Computed values

## hexagonal Nb₄CuGaC₂ in P6̄m2, hexagonal, (112̄0)-oriented surface, thickness t = 7.8 Å
r2SCAN results
remark: doubtful: it includes the strain energy of another functional's geometry
surface energy: 2.56 J/m2

## cubic YRhSb in F4̄3m, cubic, (110)-oriented surface, thickness t = 6.9 Å
r2SCAN results
surface energy: 1.14 J/m2

## orthorhombic YPd₆Zn₅ in Cmmm, orthorhombic
PBEsol results
formation energy: -0.61 eV/atom

## monoclinic Sr₄Ni₄Sn₂SiGe₅ in Cm, monoclinic
HSE06 results
density of states within about 0.4 eV of the Fermi level: 0.363 states/eV per atom

## monoclinic CaCuF₅ in C2/c, monoclinic
Hartree-Fock results
remark: not the ground state
theoretical gap between filled and empty levels: 17.40 eV

## rhombohedral Sc₄IrPt₂Zn in R3̄m, rhombohedral, Zr substitutional on Sc (8-fold site), 1-in-16 replacement
r2SCAN results
lattice constant a: 4.635 Å
lattice constant c: 22.77 Å
mean distance from the doped site to its 8 nearest neighbours: 2.817 Å
change in volume per atom: 0.531 %

## trigonal Ta₂WCN₂ in P3m1, trigonal, neutral Ta-on-W antisite, periodic cell with 24 atoms
HSE06 results
density of states within about 0.4 eV of the Fermi level: 0.166 states/eV per atom

## Ga3AlSbAs3 in Amm2
MACE-MPA-0 (machine-learned potential) results
shear modulus (Hill average): 28.08 GPa
Young's modulus (Hill average): 72.39 GPa
highest zone-centre vibration of the computed cell: 333.6 cm⁻¹
energy of mixing from Ga3AlSb4 and Ga3AlAs4 in the Amm2 structure: 32.47 meV/atom
Poisson's ratio (Hill average): 0.289
Vickers hardness (empirical estimate): 4.239 GPa